TASK predicts that an O vacancy with 2 N in place of 2 O beside it near the interface of amorphous Al2O3 on amorphous InGaZnO4 (0.6 Å into the amorphous Al2O3 from interface 1) (remark: one site in one model; shallow levels aren't counted; a nearby site is lower; a lower state of another sort isn't counted; the defect moves or rebonds away from this site; includes a wider rearrangement of the stack) has a stable charge with the Fermi level at the VBM of amorphous InGaZnO4 of 4 e and a stable charge with the Fermi level at the CBM of amorphous InGaZnO4 of 0.00 e.

TASK predicts that Mg on Ga's site near the interface of amorphous SiO2 on amorphous InGaZnO4 (model 2) (3.9 Å into the amorphous InGaZnO4 from interface 1) (remark: one site in one model; shallow levels aren't counted) has a stable charge with the Fermi level at the VBM of amorphous InGaZnO4 of 1 e and a stable charge with the Fermi level at the CBM of amorphous InGaZnO4 of -1 e.